{"compound": "(101) surface of α-cristobalite SiO2 with 4.9 Q³ silanols per nm²", "system": "reaction O-H* + Ti(C5Me5)(OMe)3 → O-Ti(C5Me5)(OMe)2* + MeOH (first ligand exchange), 1.63 nm² cell", "method": "RPBE//r2SCAN+rVV10", "remark": "not checked against measurements", "adsorption energy E_ads of the reactant (negative = exothermic) [eV]": 0.10, "energy of reaction ΔEr (reactants and products both separated) [eV]": 0.03, "ΔE_rxn (separated reactants → separated products, best site found) [eV]": -0.05, "reaction energy from isolated reactants to adsorbed products (before desorption) [eV]": 0.56, "energy change on desorption of the product molecule (adsorbed → gas) [eV]": -0.52}